DFT results

With DFT-r2SCAN, we obtain for MgO (magnesium oxide) (space group P3m1) a median optical transition energy of 10.18 eV.

Calculations on Zr$_{3}$WSe$_{8}$ (space group R-3m) with rVV10 yield a cell volume per atom of 25.2 Å3/atom.

Calculations on ScAl$_{2}$Ga$_{6}$ (space group P6/mmm) with SevenNet-0 (machine-learned potential) yield a ΔE$_{f}$ of -0.16 eV/atom.

Calculations on SeO3 (space group Cmcm) with OFR2 yield a calculated smallest direct gap of 2.430 eV.

Calculations on MgBeCd$_{4}$S$_{6}$ (space group Cm) with PET-MAD-S 1.6 (machine-learned potential) (remark: without LO-TO splitting) yield a highest-frequency Γ mode without LO–TO splitting of 517 cm-1.

With MACE-MPA-0 (machine-learned potential), we obtain for RuCoNi$_{2}$Si$_{8}$ (space group R-3m) (-1% strain applied along the [1-100] axis) an energy difference ΔE with respect to the unstrained lattice of 0.409 meV atom⁻¹ and a uniaxial stress (+ tensile, − compressive) of -0.953 GPa.

With BEEF-vdW, we obtain for Ir$_{3}$AlB (space group R-3m) an electronic DOS in a window of about ±0.2 eV centered on the Fermi energy of 0.601 states/eV per atom.

Calculations on HgMg$_{2}$S$_{2}$Te (space group P3m1) with DFT-HSE06 yield a calculated E$_{g}$ of 0.33 eV.